{"compound": "Ca2Ni3Au", "space_group": "R-3m", "method": "r²SCAN", "V/N [Å^3/atom]": 16.5}
{"compound": "F6MnSn", "space_group": "#225", "method": "MGGAC", "remark": "not the ground state", "average electron effective mass [m0]": 0.55}
{"compound": "AlAsGa2P2", "space_group": "#164", "method": "HSE", "V/N [Å^3/atom]": 17.2}
{"compound": "BrILa2S2", "space_group": "#25", "method": "rVV10", "remark": "doubtful: it relaxed to a cell whose proportions differ from the given one's by over 8%", "formation energy [eV atom⁻¹]": -2.23}